Calculated properties

Sm2SiO4Te (space group Pbcm, no. 57) by DFT (r2SCAN) => rms atomic displacement of samarium per Cartesian direction at 0 K 0.033 Å, rms atomic displacement of silicon per Cartesian direction at 0 K 0.040 Å, rms atomic displacement of oxygen per Cartesian direction at 0 K 0.055 Å, rms atomic displacement of tellurium per Cartesian direction at 0 K 0.037 Å
CrPdSbO6 (space group P42nm, no. 102) by r2SCAN+U => rms atomic displacement of palladium per Cartesian direction at 0 K 0.027 Å, rms atomic displacement of chromium per Cartesian direction at 0 K 0.035 Å, rms atomic displacement of antimony per Cartesian direction at 0 K 0.028 Å, rms atomic displacement of oxygen per Cartesian direction at 0 K 0.053 Å
B2 NiGa (space group Pm-3m) by DFT (r2SCAN) => rms atomic displacement of nickel per Cartesian direction at 0 K 0.049 Å, rms atomic displacement of gallium per Cartesian direction at 0 K 0.041 Å
AgBaTeF (space group P4/nmm, no. 129) by r2SCAN+rVV10 => rms atomic displacement of silver per Cartesian direction at 0 K 0.054 Å, rms atomic displacement of barium per Cartesian direction at 0 K 0.039 Å, rms atomic displacement of tellurium per Cartesian direction at 0 K 0.041 Å, rms atomic displacement of fluorine per Cartesian direction at 0 K 0.067 Å